Calculated properties

Ca2CoC (I-42d, tetragonal), strontium substituting for calcium (Sr_{Ca}), 1-in-12 replacement by r2SCAN → substitution energy E_sub 0.3 eV
Al2PAs (P1, triclinic), sulfur substituting for arsenic (S_{As}) (site 4 of 4), 1-in-8 replacement by PBEsol (remark: doubtful: it relaxed to a cell whose proportions differ from the given one's by over 8%) → substitution energy E_sub 0.1 eV
Zn4SSe3 (P-43m, cubic), arsenic substituting for sulfur (As_{S}), 1-in-4 replacement by GAM → substitution energy E_sub 2.3 eV
Mo3ReS6Te2 (P1, triclinic), iodine substituting for sulfur (I_{S}) (site 6 of 6), 1-in-12 replacement by r²SCAN+D3(BJ) → substitution energy E_sub 1.5 eV
Ti2NbAl3 (Cmmm, orthorhombic), indium substituting for aluminum (In_{Al}) (next to 4 Al, 2 Nb and 6 Ti), 1-in-18 replacement by PBEsol → substitution energy E_sub 0.5 eV
CsPH (P1), Ba substituting for Cs (10-fold site), 1 in 12 by PET-OMAD-S (machine-learned potential) → substitution energy E_sub -0.7 eV
alpha-La2W2O9, titanium substituting for lanthanum (Ti_{La}) (site 1 of 2), 1-in-4 replacement by HSE06 → substitution energy E_sub 4.1 eV
V11Ru (C2/m), W substituting for V (site 1 of 5), 1 in 22 by HSE06 → substitution energy E_sub 0.0 eV